DFT results

Compound	System	Functional	Remark	ε(+1/0) − E_VBM, 4H-SiC [eV]	ε(0/-1) − E_VBM, 4H-SiC [eV]
C interstitial near the interface of SiO2 on the (0001) and (000-1) faces of 4H-SiC, model 3	Si-face (0001) 4H-SiC/a-SiO2 interface 1, 1.3 Å on the SiO2 side, bonded to 1 O + 1 Si in the +2 state and to 1 O + 2 Si in the -2 state	r²SCAN	one site in one model; includes a wider rearrangement of the stack; the same calculation in HSE06 missed its lab check	0.06	2.45